Calculated properties

Calculations on Cs3Sb2Tl(101) surface (space group #12) with r2SCAN meta-GGA yield a VBM depth below vacuum of 2.64 eV.

Calculations on Mg6CBi2 (space group Fm-3m) with r2SCAN meta-GGA (remark: with spin-orbit coupling) yield an E_hull (compound itself excluded from the hull) of 41 meV atom⁻¹.

With r2SCAN meta-GGA, we obtain for Mg3Mo5Rh4(001) surface (space group #123) a specific surface energy of 1.65 J m⁻².

With HSE06 hybrid DFT, we obtain for F3PbTl (space group #221) a calculated smallest direct gap of 3.47 eV.

With HSE06 hybrid DFT, we obtain for Ag2AuIrS4 (space group Pbam) a cell volume per atom of 19.9 Å3/atom.

Calculations on Sr2LaAlGe2O9 (space group P3m1) (element: Al, hole: whole) with r2SCAN, with a whole hole yield an Al K-edge energy at the first inflection point (full core hole) of 1565.7 eV, an Al K-edge first-peak energy with a full core hole of 1566.2 eV, a full-core-hole (FCH) Al 1s photoabsorption cross section at the lowest-energy peak of 0.173 Mb and a position of the most intense feature in the aluminum K-edge spectrum calculated with a full 1s hole of 1570.1 eV.

Calculations on Li16O7 (space group #225) with r2SCAN meta-GGA yield a D_calc of 1.87 g cm⁻³, an E_hull (compound itself excluded from the hull) of 56 meV atom⁻¹ and a cohesion energy of 3.72 eV per atom.

With r2SCAN meta-GGA, we obtain for Mo4Nb3 (space group #166) (spin-orbit: if heavy) an electrical resistivity of a square nanowire 8 nm wide at 300 K of 14.2 μΩ·cm.